{"formula": "H₂O adsorbed on Ru(0001) precovered with 1.3 hfac per nm²", "case": "1.59 nm² cell, hfac: hexafluoroacetylacetonate", "xc": "r2SCAN+rVV10//rev-vdW-DF2", "remark": "the same calculation in rev-vdW-DF2 missed its lab check on clean surfaces; the clean surface's cell may differ in width", "adsorption energy difference from the bare surface (positive if weaker) [eV]": -0.60}
{"formula": "CH₃O adsorbed on Ir(211) precovered with 1.6 hfac per nm²", "case": "1.82 nm² cell, hfac: hexafluoroacetylacetonate", "xc": "r2SCAN+rVV10//rev-vdW-DF2", "remark": "the same calculation in rev-vdW-DF2 missed its lab check on clean surfaces; the clean surface's cell may differ in width", "adsorption energy difference from the bare surface (positive if weaker) [eV]": -0.19}